Simulation summary

a-Ga-Zn-O (cation ratio Ga:Zn = 2:1), Ga atom (bonded to 4 O; 3.55 Å from the defect) (the higher in coupling of 2 such) at an O vacancy holding two H (charge +2; as one H on metal and a hydroxyl; the missing O was bonded to 3 Ga; nearest metals Ga at 1.6 Å, Ga at 2.0 Å, Ga at 2.3 Å, Zn at 3.1 Å and Ga at 3.2 Å) by DFT (r2SCAN) (remark: such values missed their lab check; a learned potential made the glass) => quadrupole coupling C_Q of ⁷¹Ga 19.9 MHz, field-gradient asymmetry η 0.23